First-principles data

At the hybrid DFT (HSE06) level, Li2MgPb in Fm-3m (r2SCAN structure) shows a vF (Fermi-surface average) of 10.2 ×10⁵ m/s.
At the DFT (PBEsol) level, Li2IrIn in F-43m (r2SCAN structure) shows a vF (Fermi-surface average) of 8.41 ×10⁵ m/s.
At the hybrid DFT (HSE06) level, the Na-In compound Na2In in C222_1 (r2SCAN structure, axes a < c < b) (remark: its Fermi surface is small, so slight doping could change this greatly) shows a vF (Fermi-surface average) of 4.23 ×10⁵ m/s.
According to LAK, ScPtSi (scandium platinum silicide) in Pnma (r2SCAN structure, axes b < a < c) has a vF (Fermi-surface average) of 5.52 ×10⁵ m/s.
According to DFT (r2SCAN), the Y-Mg-In compound YMgIn in P-62m (r2SCAN structure) has a vF (Fermi-surface average) of 4.89 ×10⁵ m/s.
At the LAK level, the Ca-Cd-Sn compound CaCdSn in P-62m (r2SCAN structure) (remark: its Fermi surface is small, so slight doping could change this greatly) shows a vF (Fermi-surface average) of 3.95 ×10⁵ m/s.
According to hybrid DFT (HSE06), CaPtGa in Pnma (r2SCAN structure, axes b < a < c) has a vF (Fermi-surface average) of 6.58 ×10⁵ m/s.
At the DFT (PBEsol) level, La3Ta2N6 (lanthanum tantalum nitride) in I4/mmm (r2SCAN structure) shows a vF (Fermi-surface average) of 5.46 ×10⁵ m/s.
At the LAK level, the Ti-Pd compound Ti2Pd3 in Cmcm (r2SCAN structure, axes c < b < a) shows a vF (Fermi-surface average) of 3.17 ×10⁵ m/s.
At the hybrid DFT (HSE06) level, HfNi4As2 (hafnium nickel arsenide) in P4_2/mnm (r2SCAN structure) shows a vF (Fermi-surface average) of 4.17 ×10⁵ m/s.
According to r2SCAN with spin–orbit coupling, BaIrP (barium iridium phosphide) in P2_13 (r2SCAN structure) has a vF (Fermi-surface average) of 4.06 ×10⁵ m/s.
At the LAK level, LiCo6Ge6 in P6/mmm (r2SCAN structure) shows a vF (Fermi-surface average) of 4.93 ×10⁵ m/s.
At the r2SCAN with spin–orbit coupling level, Sn4As3 in R-3m (r2SCAN structure) (remark: without dispersion, so weakly bound layers or chains may lie too far apart) shows a vF (Fermi-surface average) of 9.47 ×10⁵ m/s.
At the r2SCAN with spin–orbit coupling level, La3Pd4Si4 (lanthanum palladium silicide) in Immm (r2SCAN structure, axes a < b < c) shows a vF (Fermi-surface average) of 4.11 ×10⁵ m/s.
At the LAK level, D019 MoIr3 (r2SCAN structure) shows a vF (Fermi-surface average) of 5.78 ×10⁵ m/s.
At the hybrid DFT (HSE06) level, A15 Nb3Ir (r2SCAN structure) shows a vF (Fermi-surface average) of 6.62 ×10⁵ m/s.
At the DFT (r2SCAN) level, CrB-type NbB in Cmcm (r2SCAN structure, axes c < a < b) shows a vF (Fermi-surface average) of 7.01 ×10⁵ m/s.
According to LAK, Y5Al3C4 (yttrium aluminum carbide) in P4/mbm (r2SCAN structure) has a vF (Fermi-surface average) of 3.43 ×10⁵ m/s.
At the DFT (r2SCAN) level, the Y-Pd-In compound YPdIn in P-62m (r2SCAN structure) shows a vF (Fermi-surface average) of 4.66 ×10⁵ m/s.
According to hybrid DFT (HSE06), Ca2Ni3Ge2 (calcium nickel germanide) in Pmma (r2SCAN structure, axes b < c < a) has a vF (Fermi-surface average) of 4.46 ×10⁵ m/s.
At the hybrid DFT (HSE06) level, o-ZrRuP (r2SCAN structure, axes b < a < c) shows a vF (Fermi-surface average) of 3.65 ×10⁵ m/s.
At the DFT (PBEsol) level, the Ca-Tl compound Ca3Tl5 in Cmcm (r2SCAN structure, axes b < a < c) shows a vF (Fermi-surface average) of 5.45 ×10⁵ m/s.
At the LAK level, YRh2Si (yttrium rhodium silicide) in P6_3/mmc (r2SCAN structure) shows a vF (Fermi-surface average) of 5.18 ×10⁵ m/s.
At the DFT (PBEsol) level, LuAgSi (lutetium silver silicide) in P-62m (r2SCAN structure) shows a vF (Fermi-surface average) of 3.96 ×10⁵ m/s.